Q: What does DFT (r2SCAN) give for NaS<sub>2</sub>TaO<sub>7</sub> (Cmcm, no. 63) (remark: doubtful: it includes the strain energy of another functional's geometry)?
A: The formation energy is -1.98 eV per atom.